YTaN2O [Pmc21], (010) surface, 12.2 Å film | PBEsol | ionization potential: 5.19 eV
HfZr2Se2Te4 [Cm], sheet, 1 layer | HSE06+D3(BJ) | ionization potential: 5.05 eV
Mg$_2$Si$_3$O$_8$ [C2/m], (1 1 0) surface, 4.7 Å thick film | HSE06 | ionization potential: 8.93 eV
Cs2KIrF6 [Fm-3m], (110) surface, 12.8 Å film | r2SCAN+SOC | ionization potential: 3.77 eV
M-type GdTaO4 [C2/c], (010) surface, 5.5 Å film | PBEsol | ionization potential: 7.00 eV
MoCs$_2$OF$_5$ [I4mm], (1 0 0) surface, 12.9 Å thick film | HSEsol | ionization potential: 5.78 eV
Ba3GeO [Pnma], (100) surface, 11.3 Å film | SOGGA | ionization potential: 1.77 eV
dichlorodioxomolybdenum(VI) [Pmc2$_1$], two-dimensional crystal, 2-layer slab | HISS+SOC | ionization potential: 9.57 eV
KCaBrI2 [P21/m], (010) surface, 9.2 Å film | SCAN+rVV10 | ionization potential: 6.37 eV
Bi$_2$CsF$_7$, (100) thin film, ≈7-Å-thick layer, indices in the ordered crystal's lattice basis | HSE06 | ionization potential: 7.39 eV
Pb3Sn2Se5 [Immm], (010) surface, 9.1 Å film | r2SCAN+rVV10 | ionization potential: 4.38 eV
PbSnS2, (10-10) film, about 8 Å thick ({211} on the underlying cubic axes) | LDA | ionization potential: 4.80 eV
CsHO [Pnma], (1 1 0) surface, 9.2 Å thick film | HSE06 | ionization potential: 4.78 eV
TiKPSe$_5$ [C2/m], (0 0 1) surface, 13.1 Å thick film | HISS | ionization potential: 6.42 eV
NbAuS$_3$ [P2$_1$/m], two-dimensional crystal, 2-layer slab | r2SCAN+rVV10 | ionization potential: 5.78 eV
Tl2ZnSiTe4 [I-42m], (100) surface, 8.3 Å film | PBEsol | ionization potential: 5.32 eV